Computed values

Crystal  Space group  Theory  Bulk modulus [GPa]
monoclinic MgAs2  #12  r2SCAN+rVV10  41
orthorhombic K2CdO2  #60  r2SCAN+rVV10  49
Dy5InGe2  I4/mcm  r2SCAN meta-GGA  64
tetragonal CdZn4O5  #119  r2SCAN meta-GGA  140
orthorhombic Ca2Au3As  #69  r2SCAN meta-GGA  64
Mg3ZnTe4  I-42m  r2SCAN+rVV10  42
orthorhombic MgCuAs  #62  r2SCAN meta-GGA  87
SrCu9Si2  I41/amd  r2SCAN meta-GGA  119
rhombohedral SiAsTe3  #148  r2SCAN+rVV10  28
monoclinic Ru3Ir7  #12  r2SCAN meta-GGA  368
tetragonal LuNi2Si3  #139  r2SCAN meta-GGA  147
monoclinic CoGe3S8F48  #12  r2SCAN+rVV10  17
tetragonal Ta4Nb2W3  #139  r2SCAN meta-GGA  227
hexagonal ZrTaB4  #191  r2SCAN meta-GGA  278
trigonal Mg2In2S5  #164  r2SCAN+rVV10  43
HfZr15O32  I-42m  r2SCAN meta-GGA  189